Computed values

With r²SCAN, we obtain for dysprosium nickel borocarbide (space group I4/mmm) a ħω_p of 4.8 eV, a ⟨v_F²⟩^(1/2) of 0.40 ×10⁶ m/s, a spin-summed Fermi-level DOS of 0.60 per eV per atom, a total e–ph coupling constant of 0.71, a transport EPC parameter of 0.81 and a median phonon energy weighted by α_tr²F(ω)/ω of 20 meV.
Calculations on TbAu2Al2 (space group P4/nmm) with r²SCAN yield a ħω_p of 5.6 eV, a ⟨v_F²⟩^(1/2) of 0.75 ×10⁶ m/s, a spin-summed Fermi-level DOS of 0.41 per eV per atom, a total e–ph coupling constant of 0.46, a transport EPC parameter of 0.50 and a median phonon energy weighted by α_tr²F(ω)/ω of 9.3 meV.
Calculations on La2MgCu2 (space group P4/mbm) with r²SCAN yield a ħω_p of 3.4 eV, a ⟨v_F²⟩^(1/2) of 0.34 ×10⁶ m/s, a spin-summed Fermi-level DOS of 0.92 per eV per atom, a total e–ph coupling constant of 0.75, a transport EPC parameter of 0.75 and a median phonon energy weighted by α_tr²F(ω)/ω of 8.8 meV.
Calculations on LiBaGe2 (space group Pnma) with r²SCAN yield a ħω_p of 2.9 eV, a ⟨v_F²⟩^(1/2) of 0.64 ×10⁶ m/s, a spin-summed Fermi-level DOS of 0.20 per eV per atom, a total e–ph coupling constant of 0.22, a transport EPC parameter of 0.24 and a median phonon energy weighted by α_tr²F(ω)/ω of 13 meV.
With r²SCAN, we obtain for ordered TiSb0.5P0.5 (space group P63/mmc) an ωp (E ∥ a) of 2.3 eV and a Drude plasma energy ħω_p in the c direction of 2.2 eV.
Calculations on ScZnAl2 (space group P4/mmm) with r²SCAN yield a ħω_p of 5.6 eV, a ⟨v_F²⟩^(1/2) of 0.84 ×10⁶ m/s, a spin-summed Fermi-level DOS of 0.29 per eV per atom, a total e–ph coupling constant of 0.20, a transport EPC parameter of 0.21 and a median phonon energy weighted by α_tr²F(ω)/ω of 24 meV.
Calculations on Co3Ge7 (space group Im-3m) with r²SCAN yield a ħω_p of 1.7 eV, a ⟨v_F²⟩^(1/2) of 0.34 ×10⁶ m/s, a spin-summed Fermi-level DOS of 0.13 per eV per atom, a total e–ph coupling constant of 0.11, a transport EPC parameter of 0.13 and a median phonon energy weighted by α_tr²F(ω)/ω of 21 meV.
With r²SCAN, we obtain for TiTe4 (space group P4/mcc) a ħω_p of 2.0 eV, a ⟨v_F²⟩^(1/2) of 0.38 ×10⁶ m/s, an electron–phonon coupling-weighted log-average phonon energy ħω_log of 9.9 meV, an Allen–Dynes root-mean-square phonon frequency ω2 of 14 meV, a λ⟨(ħω)²⟩ of 54 meV² and a phonon energy at 50% of the integrated e-ph coupling strength λ of 11 meV.